{"compound": "perovskite LiNiH3", "system": "F-for-H substitution (FH), 1-in-24 replacement", "method": "HSE06", "remark": "doubtful: it includes the strain energy of another functional's geometry", "substitution energy [eV]": -2.19}